Computed values

At the HSE06 on r2SCAN+rVV10 geometries level, a free-standing (01-11) film of 6 cation layers cut from hexagonal (P-3m1) La2O3 (indexed on a 3.9 × 3.9 × 6.1 Å cell, at -2% biaxial strain, bare) (remark: not checked against measurements) shows an E_surf (mean of both faces, relative to the equally strained crystal) of 0.6 J/m², an energy relative to the bulk hexagonal (P-3m1) phase without strain of 189.3 meV per cation, an energy of the equally strained crystal that it was cut from relative to the bulk hexagonal (P-3m1) phase without strain of 14.2 meV per cation and an absolute vacuum-level difference between the two surfaces of 0.00 eV.

At the rev-vdW-DF2 level, BF3_ads on ruthenium (0001) (remark: this method missed its lab check on binding energies) shows a ΔG of adsorption at 200 °C and a pressure of 10 Pa, harmonic adsorbate model of 0.83 eV, a ΔG of adsorption at 300 °C and a pressure of 10 Pa, harmonic adsorbate model of 1.03 eV and a ΔG of adsorption at 400 °C and a pressure of 10 Pa, harmonic adsorbate model of 1.23 eV.

At the r2SCAN + Boltzmann transport with a constant mean free path level, trinickel phosphide (Ni3P) (I-4, no. 82) (geometry optimized at the r²SCAN level) (remark: not checked against measurements) shows a relative resistivity change in a transverse magnetic field (orbital effect, averaged over three axes, B times mean free path of 100 T nm) of 2.3 %, a relative resistivity change in a transverse magnetic field (orbital effect, averaged over three axes, B times mean free path of 1000 T nm) of 60 %, a longitudinal orbital MR (three-axis average, field × mean free path = 100 T nm) of 0.96 % and a longitudinal orbital MR (three-axis average, field × mean free path = 1000 T nm) of 23 %.

At the r2SCAN level, cobalt disilicide (CoSi2) (Fm-3m, no. 225) (fluorite lattice, stretched by the same strain in all directions in the (110) plane, thickness free to change) (remark: past the first instability in r2SCAN) shows a ΔV/V0 at 14% biaxial strain of 9.3 %, a ΔV/V0 at 14.5% biaxial strain of 8.6 %, a ΔV/V0 at 15% biaxial strain of 7.9 % and a ΔV/V0 at 16% biaxial strain of 6.4 %.

According to r2SCAN-D4//PBE0-D3(BJ), the gas-phase reaction Pb(OMe)2 → Pb(OMe) + OMe (remark: not checked against measurements) has a bond dissociation enthalpy (BDE) at 298 K of 256.8 kJ/mol.

At the r2SCAN on r2SCAN+rVV10 geometries level, a surface O atom (bonded to 2 Zn, and to Si of the adsorbate; 1.1 Å below the adsorbate-free surface's top heavy atom) beside intact adsorbed SiHCl3 on amorphous InGaZnO4 with 6.9 OH groups/nm² (adsorption density 0.86 nm⁻²) (remark: one small patch, and a learned potential made the glass; the surface is metastable, as it has a lower form; at best metastable, as a reacted form is lower; a bond of the surface opens) shows a Bader atomic charge q(O) in the electronic ground state of -1.46 e and a QTAIM charge of O in the presence of the core hole, including the hole's charge of -0.88 e.

According to HSE06, Ba replacing W in 2H-tungsten diselenide has a (-/2-) thermodynamic transition level above the valence band edge of 1.04 eV and a (-/2-) thermodynamic transition level below the conduction band edge of 0.47 eV.

At the optB88-vdW//rev-vdW-DF2 level, SiF4* → SiF3* + F* on Si-terminated tetragonal MoSi2(112) with 7.3 preadsorbed Si atoms/nm² (slab area 1.24 × 10⁻¹⁴ cm² per cell) (remark: not checked against measurements; the surface itself rearranges; the layer rearranges into a lower form than its reference; the search may have missed a lower arrangement of the layer) shows a surface reaction energy ΔE, each adsorbate in its own cell of -0.56 eV.

According to r2SCAN+rVV10, one Kr atom in compacted amorphous SiO2 (guest stationary in the most stable position of one cell, its centre 2.77 Å from the nearest atom of the empty glass, nearest guest–host pair Kr–O at 2.93 Å) (remark: the glass is a bond-switching model) has a Bader charge on Kr of 0.02 e, a maximum atomic displacement of the glass of 0.19 angstrom and a glass deformation energy E_def of 0.12 eV.

At the PBEsol level, Ca2MgPd2 (Immm, no. 71) (remark: not checked against measurements) shows a ballistic conductance per unit area across the (111) plane of 0.555 ×10¹⁵ S/m² and a ballistic conductance per area, mean over all planes of 0.525 ×10¹⁵ S/m².

According to ωB97M-V without VV10//ωB97X-D3(BJ), gaseous WClBr (name: bromochlorotungsten) (remark: a ground state's spin is unsure) has a permanent electric dipole moment of 1.56 D.

At the r2SCAN-D4//PBE0-D3(BJ) level, the gas-phase reaction Cu(OtBu) → Cu(OH) + Me2C=CH2 (remark: not checked against measurements; the program warned about an electronic state) shows an enthalpy of activation at 298 K (one step) of 198.8 kJ/mol.